Calculated properties

Q: What does r2SCAN+SOC give for SnSi3C (No. 160) (remark: doubtful: it includes the strain energy of another functional's geometry)?
A: The energy of formation is 0.46 eV/atom.

Q: What does DFT-HSE06 give for the (11-20) surface of Hf3VAl2C2 (No. 156) (film thickness 4.7 Å) (remark: doubtful: it includes the strain energy of another functional's geometry)?
A: The surface energy is 2.40 J/m2.

Task: estimate the GAM result for Hf4Ag3AuCu16 (No. 215).
Answer: density of states within about 0.4 eV of the Fermi level 0.416 states/eV per atom

Task: estimate the DFT-r2SCAN result for Mg4IrPtAl2 (No. 187).
Answer: volume 17.6 Å³/atom

Task: estimate the HSE06+D3(BJ) result for the I_Te defect in ordered ZnSe0.75Te0.25 (No. 25) (1/4 substitution).
Answer: theoretical widest gap near the Fermi level 1.886 eV and theoretical gap between filled and empty levels 0.000 eV

Task: estimate the DFT-HSE06 result for ordered Hf0.5Zr0.5Ga3 (No. 123).
Answer: density of states within about 0.4 eV of the Fermi level 0.342 states/eV per atom

Q: What does PBEsol+D3(BJ) give for MgBeC (No. 216) (remark: doubtful: it includes the strain energy of another functional's geometry)?
A: The energy of mixing from Mg2C and Be2C in the Fm-3m structure is 216.8 meV/atom.

Q: What does DFT-r2SCAN give for BaHCl2 (No. 10)?
A: The density is 3.478 g/cm³, the mean distance to the nearest neighbour is 2.449 Å, the lattice constant a is 5.183 Å, the lattice constant b is 5.226 Å, the lattice constant c is 7.377 Å and the β of the conventional cell is 90.70 °.

Q: What does DFT (LDA) give for Cl substituting for Se (next to 1 Ge and 1 Sb) in GeSb3Se6 (P1) (1 in 18) (remark: doubtful: the cells may differ in a second way, such as a distortion that only some of them made, so their differences needn't come from the stated change)?
A: The density of states within about 0.4 eV of the Fermi level is 0.445 states/eV per atom.

Task: estimate the r2SCAN+D3(BJ) result for a 2D form of NbTi2SnS8 (No. 5) (2 ML).
Answer: theoretical band gap 0.00 eV

Task: estimate the DFT-r2SCAN result for In4AlP3Sb2 (Imm2).
Answer: volume 28.0 Å³/atom

Q: What does DFT-r2SCAN give for the (101) surface of Ti5Ru4Al (No. 123) (film thickness 12.0 Å)?
A: The work function is 3.72 eV.

Task: estimate the PET-MAD-S 1.6 (machine-learned potential) result for LaSe2 (No. 71).
Answer: energy of formation -1.98 eV/atom

Q: What does DFT-r2SCAN give for the (110) surface of MnP-type ZrTe (film thickness 5.0 Å)?
A: The surface energy is 0.97 J/m2.

Q: What does DFT-r2SCAN give for the Au_Pd defect in RhPdGa (No. 107) (1/9 substitution)?
A: The density of states within about 0.4 eV of the Fermi level is 0.583 states/eV per atom.

Q: What does MACE-MPA-0 (machine-learned potential) give for Al3N2P (No. 36)?
A: The energy of formation is -1.06 eV/atom.

Task: estimate the r2SCAN+SOC result for the V_N[0] defect in Sr2PtNSb (No. 123) (relative to the pure elements, supercell of 30 atoms) (remark: doubtful: it includes the strain energy of another functional's geometry).
Answer: defect formation energy 2.24 eV

Task: estimate the DFT-PBEsol result for a (11-20) surface slab of La2NiCuO6 (approx. thickness 11 Å, S instead of the outermost O).
Answer: mean distance to the nearest neighbour 2.024 Å, height between the outermost atoms 11.50 Å and distance from a replaced site to the nearest atom of the rest of the film 2.125 Å

Task: estimate the DFT-r2SCAN result for AuCu3-type YTl3.
Answer: density of states within about 0.4 eV of the Fermi level 0.449 states/eV per atom

Task: estimate the vdW-DF-C09 result for Y substituting for Sc in LuScO3 (P63/mmc) (1 in 6) (remark: doubtful: it includes the strain energy of another functional's geometry).
Answer: substitution energy 0.54 eV

Q: What does r2SCAN+D3(BJ) give for ordered HfS0.5Se1.5 (No. 11)?
A: The lattice constant a is 6.157 Å, the lattice constant b is 3.723 Å, the lattice constant c is 12.88 Å, the density is 7.044 g/cm³, the mean distance to the nearest neighbour is 2.599 Å and the β of the conventional cell is 90.27 °.

Task: estimate the HSE06+D3(BJ) result for As substituting for Sb (site 1 of 3) in SbTe (P-3m1) (1 in 24) (remark: doubtful: it includes the strain energy of another functional's geometry).
Answer: substitution energy 0.43 eV

Q: What does DFT-r2SCAN give for HfZr2Zn3 (No. 123)?
A: The density of states within about 0.4 eV of the Fermi level is 0.407 states/eV per atom.

Q: What does DFT-PBEsol give for RuFeCoGa (No. 216)?
A: The energy of formation is -0.15 eV/atom.

Task: estimate the r2SCAN+SOC result for the (11-20) surface of CaScCu2Ge2 (No. 164) (film thickness 4.2 Å).
Answer: work function 3.74 eV

Q: What does DFT-PBEsol give for the Na_Ta defect in TaMoN (No. 129) (1/8 substitution)?
A: The substitution energy is 2.09 eV.

Task: estimate the DFT-PBEsol result for the (101) surface of PbSnSe2 (No. 129) (film thickness 8.0 Å).
Answer: surface energy 0.37 J/m2

Task: estimate the DFT-r2SCAN result for the Ca_i[0] defect in CaYPt4In2 (No. 187) (cell size N_atoms = 32).
Answer: density of states within about 0.4 eV of the Fermi level 0.416 states/eV per atom

Q: What does DFT-HSE06 give for the (110) surface of Mg2NiAg (No. 225) (film thickness 6.7 Å)?
A: The density of states within about 0.2 eV of the Fermi level is 0.364 states/eV per atom.

Task: estimate the AM05 result for the (001) surface of BaPtGa (P213) (13.6 Å film) (remark: doubtful: it includes the strain energy of another functional's geometry).
Answer: surface energy 0.88 J/m2

Q: What does DFT-PBEsol give for the Bi_Sb defect in Zn3SbI3 (No. 6) (1/4 substitution)?
A: The substitution energy is 0.51 eV.

Q: What does HISS give for BaCu2Al (No. 12) (remark: doubtful)?
A: The density of states within about 0.4 eV of the Fermi level is 0.486 states/eV per atom.